First-principles data

## amorphous WO3 with 4.1 OH per nm² (a model of tungsten's native oxide), reaction O-H* + HfCl4 → O-HfCl3* + HCl at a full inhibitor layer of trimethoxy(propyl)silane (bound by Si(nPr)(OMe)3 + H* → SiC5H13O2* + CH4O; 2.0 per nm²), 1.46 nm² cell, gas at 10 Pa
transition-state theory on r²SCAN+rVV10 results
remark: not checked against measurements; a higher saddle may lie on the way; an unconfirmed saddle; one patch of a glass that a learned potential made; with estimated vibrations
Arrhenius activation energy of the reaction from the adsorbed state (250 °C): 1.22 eV
log10 of the prefactor of the reaction from the adsorbed state in s⁻¹ (250 °C): 13.1
log10 of the rate constant of the reaction from the adsorbed state in s⁻¹ (250 °C): 1.3
log10 of the reverse rate constant in s⁻¹ (250 °C): 4.1
log10 of the reaction probability per collision (250 °C): -7.6

## bare ruthenium(0001), reaction [C2F3O2]* + HfCl4 → Cl* + [C2F3O2]HfCl3* at a full inhibitor layer of CF3COOH (bound by CF3COOH → C2O2F3* + ½ H2; 6.3 per nm²), 1.57 nm² cell, gas at 10 Pa
transition-state theory on rev-vdW-DF2//r²SCAN+rVV10 results
remark: not checked against measurements; from a constrained structure, not a true saddle; the top may be a constrained point on the way into the layer; with estimated vibrations
log10 of the rate constant of the reaction from the adsorbed state in s⁻¹ (250 °C): -10.7
log10 of the reverse rate constant in s⁻¹ (250 °C): -9.9
log10 of the reaction probability per collision (250 °C): -25.7

## bare tungsten(110), (cyclopentadienyl)tris(dimethylamido)hafnium adsorbed on a full inhibitor layer of 1-octanethiol (bound by OctSH → C8H17S* + ½ H2; 6.1 per nm²), less one molecule per cell,, 1.48 nm² cell
optB88-vdW//r²SCAN+rVV10 results
remark: not checked against measurements
molecular adsorption energy (negative if bound): -0.81 eV

## bare rhodium(111), reaction MoCl5 → MoCl4* + Cl* at a full inhibitor layer of (dimethylamino)trimethylsilane (bound by SiMe3(NMe2) → SiC5H14N* + ½ H2; 2.0 per nm²), 0.99 nm² cell
optB88-vdW//r²SCAN+rVV10 results
remark: not checked against measurements; an unconfirmed saddle; its electronic state is in doubt; r2SCAN+rVV10's magnetism here may be an artefact; the inhibitors move aside, over an unknown barrier
transition-state energy (relative to the separated reactants): -3.07 eV
activation barrier (from the adsorbed state): 0.38 eV
shift of the transition-state energy by the inhibitor (inhibited less uninhibited surface, each at its best site): 1.01 eV

## TiN (100), bare, Mo(CO)6 adsorbed on a full inhibitor layer of 1-hexyne (bound by BuCCH → C6H9* + ½ H2; 5.6 per nm²), less one molecule per cell,, 1.78 nm² cell
r²SCAN+rVV10 results
shortest distance from the molecule's O to an inhibitor's H: 2.58 Å
height of the precursor's Mo above the undisturbed layer's top heavy atom: 1.3 Å
net Bader charge of the adsorbed molecule: -0.03 e

## bare copper(111), reaction Ru(PhEt)(Et-chd) → Ru(Et-chd)* + PhEt* (Ru(PhEt)(Et-chd) = (1-ethyl-1,4-cyclohexadiene)(ethylbenzene)ruthenium) at a full inhibitor layer of 3-hexyne (bound by hexyne → C6H9* + ½ H2; 2.7 per nm²), less one molecule per cell,, 1.48 nm² cell
optB88-vdW//r²SCAN+rVV10 results
remark: not checked against measurements; the inhibitors move aside, over an unknown barrier
reaction energy (from the separated reactants to the adsorbed products): -0.50 eV

## a-SiO2 (4.1 OH/nm²), reaction O-H* + Cu(hfac)2 → O-Cu(hfac)* + Hhfac (Cu(hfac)2 = bis(hexafluoroacetylacetonato)copper), 2.90 nm² cell, gas at 10 Pa
transition-state theory on HSE06-D3(BJ)//r²SCAN+rVV10 results
remark: r2SCAN+rVV10 missed its lab check on sticking probabilities; one patch of a glass that a learned potential made; the slab has a lower form
Arrhenius activation energy of the reaction from the adsorbed state (250 °C): 0.79 eV
log10 of the rate constant of the reaction from the adsorbed state in s⁻¹ (250 °C): 4.3
log10 of the reaction probability per collision (250 °C): -3.3

## a-Si3N4 with 4.3 NH2/nm² and 4.3 NH/nm², reaction N-H* + Ru(EtCp)2 → N-Ru(EtCp)* + EtCpH (Ru(EtCp)2 = bis(ethylcyclopentadienyl)ruthenium) at a full inhibitor layer of phenol (bound by phenol → C6H5O* + H*; 1.7 per nm²), 1.16 nm² cell
optB88-vdW//r²SCAN+rVV10 results
remark: not checked against measurements; its edge-sharing tetrahedra may be unusually reactive; one patch of a glass that a learned potential made; the slab has a lower form
transition-state energy (relative to the separated reactants): 1.30 eV
activation barrier (from the adsorbed state): 2.62 eV
shift of the transition-state energy by the inhibitor (inhibited less uninhibited surface, each at its best site): 0.01 eV
reaction energy (from the separated reactants to the adsorbed products): 0.49 eV
reaction energy (from the separated reactants to the separated products): 1.55 eV

## a-HfO2 (6.7 OH/nm²), reaction O-H* + Hf(NMe2)4 → O-Hf(NMe2)3* + HNMe2 (Hf(NMe2)4 = tetrakis(dimethylamido)hafnium) at a full inhibitor layer of butanoic acid (bound by nPrCOOH + OH* → C4H7O2* + H2O; 5.0 per nm²), less one molecule per cell,, 1.19 nm² cell
rev-vdW-DF2//r²SCAN+rVV10 results
remark: not checked against measurements; a surface atom is drawn up, over an unknown barrier; an unconfirmed saddle; one patch of a glass that a learned potential made; the top may be a constrained point on the way into the layer
transition-state energy (relative to the separated reactants): 0.66 eV
activation barrier (from the adsorbed state): 1.38 eV
shift of the transition-state energy by the inhibitor (inhibited less uninhibited surface, each at its best site): 2.33 eV

## bare molybdenum(110), reaction Ta(NtBu)(NMe2)3 → Ta(NtBu)(NMe2)2* + NMe2* (Ta(NtBu)(NMe2)3 = (tert-butylimido)tris(dimethylamido)tantalum) at a full inhibitor layer of aniline (bound by aniline → C6H6N* + ½ H2; 2.6 per nm²), less one molecule per cell,, 1.54 nm² cell, gas at 10 Pa
transition-state theory on r²SCAN+rVV10 results
remark: not checked against measurements; from a constrained structure, not a true saddle; its electronic state is in doubt; the product can fall back, so it assumes a further step that takes 1 s; with estimated vibrations
log10 of the net rate per site in s⁻¹, ignoring competing reactions (150 °C): -0.2
log10 of the net rate per site in s⁻¹, ignoring competing reactions (250 °C): -3.7
log10 of the net rate per site in s⁻¹, ignoring competing reactions (350 °C): -6.1

## wurtzite CoO(0001) with 5.7 bridging OH per nm² (a model of native cobalt oxide), tricarbonyl(trimethylenemethane)ruthenium adsorbed on a full inhibitor layer of ethanol (bound by EtOH + OH* → C2H5O* + H2O; 5.7 per nm²), 1.40 nm² cell
rev-vdW-DF2//r²SCAN+rVV10 results
remark: not checked against measurements; this method nearly closes the oxide's gap
molecular adsorption energy (negative if bound): -0.31 eV

## bare cubic TaN(100), distorted, reaction [C5H4N]* + MoO2Cl2 → Cl* + [C5H4N]MoO2Cl* at a full inhibitor layer of pyridine (bound by pyridine → C5H4N* + ½ H2; 5.2 per nm²), 1.54 nm² cell, gas at 10 Pa
transition-state theory on optB88-vdW//r²SCAN+rVV10 results
remark: not checked against measurements; a higher saddle may lie on the way; from a constrained structure, not a true saddle; its electronic state is in doubt; the adsorbed precursor is ionized, so this holds only at about one per cell; the ideal slab's distortion is peculiar to this cell; the product can fall back, so it assumes a further step that takes 1 s; the reference layer relaxed to a lower form; the top is only an upper limit; the top may be a constrained point on the way into the layer; with estimated vibrations
log10 of the net rate per site in s⁻¹, ignoring competing reactions (250 °C): -32.5
log10 of the net rate per site in s⁻¹, ignoring competing reactions (400 °C): -28.6
log10 of the net rate per site in s⁻¹, ignoring competing reactions (550 °C): -26.1